Calculated properties

In2RhIrFe2Hf2 (space group #115); TPSS; density of states within about 0.4 eV of the Fermi level 0.379 states/eV per atom